Simulation summary

Calculations on LaMgCuIn (F$\bar{4}$3m) with r²SCAN yield a colour CIELAB (L*) of 80, a colour CIELAB (a*) of 3, a colour CIELAB (b*) of 3 and a colour CIELAB (C*) of 4.
With r²SCAN, we obtain for La7Co2Ga2 (Cmmm) a colour CIELAB (L*) of 80, a colour CIELAB (a*) of 1, a colour CIELAB (b*) of 0.00 and a colour CIELAB (C*) of 1.
Calculations on La$_{2}$YGaN (P4/mmm) with r²SCAN yield a colour CIELAB (L*) of 78, a colour CIELAB (a*) of 0.00, a colour CIELAB (b*) of 6 and a colour CIELAB (C*) of 6.
Calculations on Ti$_{5}$SiB$_{2}$ (I4/mcm) with r²SCAN yield a colour CIELAB (L*) of 76, a colour CIELAB (a*) of 0.00, a colour CIELAB (b*) of 4 and a colour CIELAB (C*) of 4.
Calculations on Ba$_{5}$ScS$_{6}$ (C2/m) with r2SCAN+rVV10 yield a colour CIELAB (L*) of 42, a colour CIELAB (a*) of 0.00, a colour CIELAB (b*) of -11 and a colour CIELAB (C*) of 11.
Calculations on La$_{3}$Ag$_{9}$Al$_{2}$ (Immm) with r²SCAN yield a colour CIELAB (L*) of 84, a colour CIELAB (a*) of -2, a colour CIELAB (b*) of 6 and a colour CIELAB (C*) of 7.
With r²SCAN, we obtain for Sr2Zn4In3Al (P-4m2) a colour CIELAB (L*) of 81, a colour CIELAB (a*) of -1, a colour CIELAB (b*) of 4 and a colour CIELAB (C*) of 4.
Calculations on MnCoRuSn (F$\bar{4}$3m) with r²SCAN yield a colour CIELAB (L*) of 76, a colour CIELAB (a*) of 2, a colour CIELAB (b*) of -2 and a colour CIELAB (C*) of 3.